First-principles data

LDA predicts that AgCu2Sn (F-43m, cubic) has an atomic volume of 15.2 A^3/atom.
PBEsol predicts that AlO3Y (P3m1, trigonal) (+2% biaxial (0001) strain at constant perpendicular cell length) has an energy relative to the unstrained structure of 10.79 meV per atom and a mean in-plane normal stress in the tension-positive convention of 7.245 GPa.
PET-OMat-S (machine-learned potential) gives Co2Si3TaZr2 (Cmc21, orthorhombic) (-1.6% isotropic strain within the (001) plane) an atomic volume of 14.6 A^3/atom.
PBEsol gives quartz (O2Si) (P3221, trigonal) an energy per atom referenced to the C2/c structure of -1.10 meV per atom.
r2SCAN gives ordered Cd0.6Hg0.2Zn0.2Se (Cm, monoclinic) (Cm atomic arrangement with 67% mixed pairs) an atomic volume of 27.6 A^3/atom.
optB88-vdW predicts that CoCu (R-3m, rhombohedral) (remark: doubtful: it includes the strain energy of another functional's geometry) has an enthalpy of formation of 0.14 eV atom⁻¹.
PBEsol predicts that ordered AgTa0.5Nb0.5O3 (C2, monoclinic) (in the unit cell of Na2TaNbO6) has a calculated lowest direct bandgap of 2.015 eV.
r2SCAN predicts that WN (P63/mmc) has an electronic density of states near the Fermi level (within about 0.2 eV) of 0.632 states/eV per atom, an average band velocity magnitude at EF of 4.415 10⁵ m/s, an arithmetic mean of the Voigt and Reuss shear moduli of 119.7 GPa, an isotropic Young's modulus in the Voigt–Reuss–Hill (VRH) scheme of 325.6 GPa, a C11 of 611.6 GPa and a C12 of 254.8 GPa. Experiment gives WN (phase not stated) a Young's modulus of 390 GPa (single crystal).
PBE predicts that NdPd4V8 (I4/mmm, tetragonal) has an atomic volume of 15.8 A^3/atom.
MS2 gives ordered Sn0.5Ge0.5InO3 (R3, rhombohedral) (remark: doubtful: it includes the strain energy of another functional's geometry) an enthalpy of formation of -1.57 eV atom⁻¹.
PBE+U predicts that Mn2OSe (R-3m, rhombohedral) has a magnetic moment of 2.45 μB/atom.
Stillinger-Weber (force field) gives Cd3HgSTe3 (Ima2) an atomic volume of 31.5 A^3/atom.